Crystal & Symmetry & Theory & Result \\
\hline
FeO$_{6}$OsTl & P312 & r2SCAN+U & volume-specific absorption cross-section σ$_{abs}$/V of a small sphere in H₂O (400–700 nm) 14 μm²/μm³; volume-specific absorption cross-section σ$_{abs}$/V of a small sphere in H₂O (700–1350 nm) 6.4 μm²/μm³ \\
CdCu$_{2}$F$_{9}$Tl$_{3}$ & P$\bar{3}$m1 & r²SCAN & theoretical energy gap including spin-orbit interaction 0.00 eV \\